crystal; space group; system; functional; result
Mn3Ga2Al; Cmmm, orthorhombic; -; DFT-r2SCAN; longest distance from Ga to its first shell of neighbours 2.709 Å
ordered Mg0.25Cd0.5Zn0.25Se; R3m, rhombohedral; -; MACE-MPA-0 (machine-learned potential); energy of formation -0.8 eV per atom
ZnSeF; C2, monoclinic; (001) biaxial strain, ε = +1.6%; MACE-MPA-0+D3(BJ) (machine-learned potential); volume 21 Å³ per atom
SrLaSbS; R3m, rhombohedral; at the lattice parameters of SrLaAsS; DFT-HSE06; calculated smallest direct gap 0.851 eV